Simulation summary

[r²SCAN+rVV10] Ti(OiPr)4 adsorbed on fluorinated monoclinic HfO2(-111), with 18.3 F per nm², intact molecule, surface coverage 0.57 nm^-2 (remark: not checked against measurements; the surface is metastable, as it has a lower form; a bond of the surface opens): adsorption energy (negative if bound) = -2.69 eV
[RPBE-D3//r²SCAN+rVV10] Cl2 on Si-CH3-terminated α-cristobalite SiO2(101) (4.9 Si-CH3 per nm²), intact molecule, surface coverage 0.61 nm^-2 (remark: not checked against measurements; at best metastable, as a reacted form is lower in r2SCAN+rVV10): adsorption energy (negative if bound) = -0.23 eV
[RPBE//rev-vdW-DF2] SiH(CH3)3 adsorbate on Ir(111) (remark: the same calculation in rev-vdW-DF2 missed its lab check): adsorption energy (negative if bound) = 0.34 eV, formation energy (against CH4(g), SiH4(g) and H2(g)) = 1.32 eV
[ωB97M-V//r²SCAN+rVV10] benzene adsorbed on bare Si(100), with buckled dimers (p(2×2)), coverage 0.85 per nm², intact (remark: the same calculation in r2SCAN+rVV10 missed its lab check): adsorption energy (negative if bound) = -1.99 eV
[RPBE-D3//r²SCAN+rVV10] SiF2/α-Al2O3(0001) (clean surface), intact molecule, surface coverage 0.73 nm^-2 (remark: not checked against measurements; partly dissociated, with a bond stretched by over 18%; at best metastable, as a reacted form is lower in r2SCAN+rVV10): adsorption energy (negative if bound) = -1.67 eV
[RPBE//rev-vdW-DF2] N/Ti-terminated TiN(100) with adsorbed HI (remark: the same calculation in rev-vdW-DF2 missed its lab check): adsorption energy (negative if bound) = 0.07 eV
[rev-vdW-DF2//r²SCAN+rVV10] MeCHO adsorbed on β-Si3N4(0001) with 6.0 NH2 and 6.0 NH per nm², intact molecule, surface coverage 0.67 nm^-2 (remark: not checked against measurements; at best metastable, as a reacted form is lower in r2SCAN+rVV10): adsorption energy (negative if bound) = -0.37 eV
[RPBE-D3//r²SCAN+rVV10] acetic acid adsorbed on fluorinated rutile TiO2(110), with 5.2 terminal F and 5.2 bridging F per nm², coverage 0.87 per nm², intact (remark: not checked against measurements; depends on the slab's thickness; the surface is metastable, as it has a lower form): adsorption energy (negative if bound) = -0.10 eV